Task: estimate the DFT-PBEsol result for the B1 magnesium sulphide (110) surface (14.6 Å film).
Answer: mean NN distance 2.515 Å, slab thickness between the outermost nuclei 12.96 Å and closest atom–atom distance 2.441 Å

Task: estimate the DFT-PBEsol result for the tetragonal AgCuIn₄ (100) surface (space group No. 97) (10.2 Å film).
Answer: mean NN distance 2.718 Å, slab thickness between the outermost nuclei 8.735 Å and closest atom–atom distance 2.673 Å

Task: estimate the rev-vdW-DF2 result for a sheet of MoO3-II (space group P21/m) (1 layer).
Answer: mean NN distance 1.769 Å, thickness t measured between outermost atomic centres 6.321 Å, unit-cell edge length a 3.688 Å and unit-cell parameter b 3.876 Å

Q: What does DFT (LDA) give for the (100) facet of tetragonal Pd₄S (tetrapalladium sulfide) (space group No. 114) (7.6 Å film)?
A: The mean NN distance is 2.265 Å, the slab thickness between the outermost nuclei is 6.609 Å and the closest atom–atom distance is 2.219 Å.